{"formula": "tetragonal NbPt12Zn3", "sg": "P4/mmm, #123", "case": "neutral zinc vacancy defect (site 2 of 2), supercell size: 32 atoms", "xc": "r²SCAN", "DOS within ~0.4 eV of EF [states/eV per atom]": 0.688}
{"formula": "monoclinic Zr2TiSnTe8", "sg": "P2/m, #10", "case": "substitutional selenium impurity at the tellurium site (next to 1 Sn, 1 Ti and 1 Zr), 1/16 substitution", "xc": "HSE06+D3(BJ)", "DOS within ~0.4 eV of EF [states/eV per atom]": 0.295}
{"formula": "cubic ZnCu", "sg": "Fd-3m, #227", "xc": "LDA", "DOS within ~0.4 eV of EF [states/eV per atom]": 0.262}
{"formula": "cubic MoMn2Co", "sg": "Fm-3m, #225", "case": "neutral molybdenum vacancy defect, supercell size: 32 atoms", "xc": "r²SCAN", "remark": "doubtful", "DOS within ~0.4 eV of EF [states/eV per atom]": 0.594, "degree of spin polarisation around EF [%]": -9.89, "total spin moment per cell [μ_B]": 43.67, "max. atomic spin moment ms [μ_B]": 3.072}
{"formula": "rhombohedral Sn2Si5C6Ge", "sg": "R3m, #160", "case": "substitutional boron impurity at the carbon site (site 6 of 6), with 16.7% boron", "xc": "r²SCAN", "DOS within ~0.4 eV of EF [states/eV per atom]": 0.111}
{"formula": "tetragonal CeOsSi3", "sg": "I4mm, #107", "case": "neutral cerium vacancy defect, supercell size: 25 atoms", "xc": "SCAN", "DOS within ~0.4 eV of EF [states/eV per atom]": 0.870}
{"formula": "hexagonal BaSr2Ag6", "sg": "P6/mmm, #191", "case": "neutral antisite barium on the strontium sublattice, supercell size: 27 atoms", "xc": "HSE12", "DOS within ~0.4 eV of EF [states/eV per atom]": 0.327}
{"formula": "tetragonal Pd14AuBi", "sg": "P4/mmm, #123", "case": "neutral palladium vacancy defect (site 5 of 5), supercell size: 32 atoms", "xc": "N12", "DOS within ~0.4 eV of EF [states/eV per atom]": 1.375}
{"formula": "hexagonal Ca5Bi3O12", "sg": "P-62m, #189", "xc": "PBEsol", "DOS within ~0.4 eV of EF [states/eV per atom]": 0.159}
{"formula": "monoclinic VSn2NbS8", "sg": "P2/m, #10", "case": "substitutional tellurium impurity at the sulfur site (site 2 of 4), 1/16 substitution", "xc": "rVV10", "DOS within ~0.4 eV of EF [states/eV per atom]": 0.327, "degree of spin polarisation around EF [%]": 51.37, "total spin moment per cell [μ_B]": 3.674, "max. atomic spin moment ms [μ_B]": 1.518}
{"formula": "RuPdGaAl", "sg": "F-43m", "xc": "HSE06", "DOS within ~0.4 eV of EF [states/eV per atom]": 0.278, "Voigt–Reuss–Hill shear modulus [GPa]": 83.23, "Young's modulus (Voigt–Reuss–Hill average) [GPa]": 219.4, "C11 [GPa]": 280.7, "C12 [GPa]": 161.0, "C44 [GPa]": 103.8}
{"formula": "tetragonal TiAl2", "sg": "I4_1/amd, #141", "case": "substitutional tungsten impurity at the titanium site, 1/8 substitution", "xc": "rev-vdW-DF2", "DOS within ~0.4 eV of EF [states/eV per atom]": 0.495}
{"formula": "ZrP", "sg": "R3m", "case": "neutral P vacancy (site 2 of 2), 28-atom cell", "xc": "HSE12s", "DOS within ~0.4 eV of EF [states/eV per atom]": 0.302}
{"formula": "trigonal In2CuAu3Sn3", "sg": "P3m1, #156", "case": "substitutional magnesium impurity at the indium site (4-fold site), 1/8 substitution", "xc": "HSE06", "DOS within ~0.4 eV of EF [states/eV per atom]": 0.303}
{"formula": "monoclinic CaY2Au2CuIn3", "sg": "Cm, #8", "case": "substitutional lithium impurity at the gold site, 1/6 substitution", "xc": "SOGGA11", "DOS within ~0.4 eV of EF [states/eV per atom]": 0.496}
{"formula": "rhombohedral Mo2Cr3Fe", "sg": "R-3m, #166", "case": "substitutional vanadium impurity at the molybdenum site, 1/8 substitution", "xc": "r²SCAN", "DOS within ~0.4 eV of EF [states/eV per atom]": 1.292}
{"formula": "triclinic YRuAl11", "sg": "P-1, #2", "case": "neutral aluminum vacancy defect (next to 8 Al and 2 Ru), supercell size: 26 atoms", "xc": "r²SCAN", "DOS within ~0.4 eV of EF [states/eV per atom]": 0.370}
{"formula": "tetragonal Ti2NbGe2", "sg": "P4/mbm, #127", "case": "neutral titanium vacancy defect, supercell size: 40 atoms", "xc": "GAM", "DOS within ~0.4 eV of EF [states/eV per atom]": 0.579}
{"formula": "monoclinic Pt3Ni2CuAl6", "sg": "P2/m, #10", "case": "substitutional gold impurity at the nickel site, 1/4 substitution", "xc": "SOGGA", "DOS within ~0.4 eV of EF [states/eV per atom]": 0.306}
{"formula": "trigonal YNiIn", "sg": "P31m, #157", "case": "substitutional hafnium impurity at the yttrium site, 1/9 substitution", "xc": "r2SCAN+SOC", "DOS within ~0.4 eV of EF [states/eV per atom]": 0.658}
{"formula": "Hf3Ti3Ge2Si", "sg": "P31m", "xc": "LDA", "DOS within ~0.4 eV of EF [states/eV per atom]": 0.675}
{"formula": "orthorhombic MgW2O6", "sg": "Pmn2_1, #31", "case": "substitutional strontium impurity at the magnesium site, 1/4 substitution", "xc": "PBEsol", "remark": "doubtful: this method may have relaxed the cell to another structure than the given one", "DOS within ~0.4 eV of EF [states/eV per atom]": 0.288}
{"formula": "Mg6ZnGa", "sg": "Amm2", "xc": "HISS", "DOS within ~0.4 eV of EF [states/eV per atom]": 0.321}
{"formula": "tetragonal Pt3Al", "sg": "P4/mbm, #127", "case": "substitutional tin impurity at the aluminum site, 1/8 substitution", "xc": "PBEsol", "DOS within ~0.4 eV of EF [states/eV per atom]": 0.531}